Computed values

Task: estimate the DD-PBE0 on HSE06 geometries result for a vacancy–Si defect pair (VN–SiAl) in aluminum nitride (charge +1, spin 1/2, about Cs symmetry, nucleus: N with 1 Si at 1.79 Å and 3 Al at 1.92 to 1.95 Å, 1.79 Å from the atom with the most spin, mean of 2 alike).
Answer: isotropic ¹⁴N hyperfine coupling a 13.8 MHz, axial ¹⁴N hyperfine coupling b (A∥ = a + 2b) 2.12 MHz, quadrupole coupling eQVzz/h of ¹⁴N 1.04 MHz and net spin on the atom (in its Voronoi cell) 0.041 electrons

Task: estimate the r2SCAN result for an In atom (with a share of the trapped electrons; neighbours O at 2.14, 2.15 and 2.20 Å; nearest metal Ga at 2.77 Å; 1.7 Å from the defect) at an O vacancy holding one H (charge -1; as H on metal; the missing O was bonded to 2 In and 1 Ga; nearest metals Ga at 1.6 Å, In at 1.7 Å, In at 2.4 Å, Zn at 3.3 Å and Zn at 3.7 Å) in amorphous InGaZnO_x (In/Ga/Zn molar ratio 5/1/6) (remark: a learned potential made the glass; it may ionize in a larger cell; metals trap two of the electrons, and in HSE06 such forms are almost never as stable as charge +1).
Answer: gain of s electrons in the atom's sphere (relative to the same atom without the defect) 0.17

Q: What does r2SCAN on HSE06 geometries give for a Ni–Ga defect pair (Ni(i)–Ga(Si)) in silicon (charge 0, spin 1/2, about Cs symmetry, nucleus: Si with 1 Ni at 2.33 Å, 3 Si at 2.34 to 2.37 Å and 1 Ga at 2.55 Å, 2.33 Å from the atom with the most spin, mean of 2 alike) (remark: the isotropic part lacks core polarization)?
A: The isotropic ²⁹Si hyperfine coupling a is -9.34 MHz and the axial ²⁹Si hyperfine coupling b (A∥ = a + 2b) is -10.4 MHz.

Q: What does HSE06 on r2SCAN geometries give for an O atom (bonded to 4 In; to 2 In and 1 Ga without the defect; 3.09 Å from the defect) at an O vacancy holding one H (charge -1; as H on metal; the missing O was bonded to 1 In and 2 Ga; nearest metals Ga at 2.0 Å, Ga at 2.2 Å, In at 2.3 Å, In at 2.8 Å and In at 3.5 Å) in amorphous In-Ga oxide (In:Ga = 1:1) (remark: such values missed their lab check; a learned potential made the glass; metals trap two of the electrons, and in HSE06 such forms are almost never as stable as charge +1; includes a lasting rearrangement of the glass)?
A: The quadrupole coupling C_Q of ¹⁷O is -2.95 MHz.

Q: What does ωB97X-D3(BJ) give for gaseous La(NH2)(NMe2)2 (name: amidobis(dimethylamido)lanthanum)?
A: The shortest La-N distance (center to ligand) is 2.298 Å, the longest La-N distance (center to ligand) is 2.320 Å, the smallest N-La-N angle is 119 degrees and the largest N-La-N angle is 122 degrees.

Q: What does rev-vdW-DF2 give for an ordered monolayer of the phosphonic acid C18H39O3P (R-PO(OH)2 → RPO3H* + ½ H2, R = octadecyl) on uncoated TiN(100) substrate (areal density 3.2 nm⁻², 2-molecule supercell)?
A: The number of gauche bonds in the tails is 0 per cell, the mean number of bonds to the surface is 2 per molecule and the mean bond length from the molecule's O to the surface's Ti is 2.09 Å.

Task: estimate the r2SCAN result for Pd replacing Zr (PdZr) in baddeleyite (zirconia) (total spin moment of 1 μB in the +1 charge state and 0 μB in the 0 charge state) (remark: the same atoms are lower as another defect; the host itself traps this carrier about as well; this method missed its lab check).
Answer: transition level above valence band (+1/0) 0.02 eV and transition level below conduction band (+1/0) 4.14 eV

Task: estimate the HSE06 ΔSCF on r2SCAN geometries result for an O atom (of a hydroxyl; neighbours In at 2.23 Å (which has 7 O), In at 2.24 Å (6 O), In at 2.52 Å (5 O); H at 0.967 Å; 0.97 Å from the defect) at interstitial H (charge -1; as a hydroxyl; nearest metals In at 2.5 Å, In at 2.7 Å, In at 2.9 Å, In at 2.9 Å and In at 3.1 Å) in In2O3 in the amorphous phase (remark: a learned potential made the glass; the structure isn't a minimum in HSE06; it may ionize in a larger cell; metals trap two of the electrons, and in HSE06 such forms are almost never as stable as charge +1; without the cell's charged background, about 0.2 eV higher per unit of positive charge).
Answer: core-level O 1s binding-energy shift (relative to its element's mean in the defect-free film) 1.02 eV

Q: What does r2SCAN give for platinum impurity atoms dissolved in tetragonal niobium nitride Nb4N3 [I4/mmm] (element-rich limits at μi = μi(pure element) or where a vacancy formation energy reaches zero, other compounds neglected) (remark: not checked against measurements)?
A: The equilibrium activation energy of diffusion as an interstitial, from its most stable site (Nb-rich) is 4.47 eV and the equilibrium activation energy of diffusion as an interstitial, from its most stable site (N-rich) is 6.10 eV.

Task: estimate the r2SCAN+rVV10 result for a shorted ferroelectric capacitor with P4mm PbTiO3(001) meeting the terminal Ni plane of NiAl(001) at both interfaces (film of 16 cation layers, bottom termination TiO2, top termination PbO, CsCl-structure NiAl electrodes matched to the film lattice, ideal abrupt interfaces, single-domain, P directed away from the bottom interface, planes numbered from the bottom interface) (remark: not checked against measurements).
Answer: density of states at the Fermi level in cation plane 7 1e-06 per eV per cation, density of states at the Fermi level in cation plane 8 1.3e-07 per eV per cation, density of states at the Fermi level in cation plane 9 2e-06 per eV per cation, density of states at the Fermi level in cation plane 10 1.8e-06 per eV per cation, density of states at the Fermi level in cation plane 11 4.1e-05 per eV per cation and density of states at the Fermi level in cation plane 12 7e-05 per eV per cation

Q: What does r2SCAN ΔSCF on r2SCAN+rVV10 geometries give for a Zr atom (in C11H24N3Zr; bonded to 3 N and 5 C, and to O of the surface) of reacted ZrCp(NMe2)3 (turned into C11H24N3Zr (with H from the slab, on O)) on surface-hydroxylated anatase TiO2(001) (4.7 OH_t/nm²) (adsorbed at an areal density of 0.78/nm²) (remark: not checked against measurements; the real surface's full reconstruction is left out; other products may be lower; less sure for a transition metal in a compound)?
A: The core-level Zr 3d5/2 binding-energy shift (relative to Zr bonded to 3 N and 5 C in gaseous ZrCp(NMe2)3) is 0.47 eV, the initial-state part of the Zr 3d5/2 shift (relative to Zr bonded to 3 N and 5 C in gaseous ZrCp(NMe2)3) is 1.36 eV and the final-state (screening) part of the Zr 3d5/2 shift (relative to Zr bonded to 3 N and 5 C in gaseous ZrCp(NMe2)3) is -0.89 eV.

Task: estimate the r2SCAN result for Mn in an interstitial position (Mn(i)) in tetragonal titanium tantalum nitride TiTaN2 [I4_1/amd] (chemically ordered alloy).
Answer: Bader charge of Mn 0.34 e, magnetic moment of Mn 0 μB, relaxation volume 16.8 Å³, shortest Mn-N distance 1.86 Å and shortest Mn-Ti distance 1.95 Å